Computed values

When YNiGa2 [No. 166] is calculated with DFT-PBEsol, the direction-averaged resistivity scaling figure of merit (ρ0λ) is 13.63 10⁻¹⁶ Ω m², the bulk resistivity × MFP, basal plane is 10.78 10⁻¹⁶ Ω m², the ρ × λ parallel to the c axis is 28.93 10⁻¹⁶ Ω m², the isotropic Poisson ratio (VRH) is 0.276, the longitudinal sound velocity vl (polycrystalline) is 5.008 km s⁻¹ and the transverse sound velocity vt of the polycrystalline aggregate is 2.786 km s⁻¹.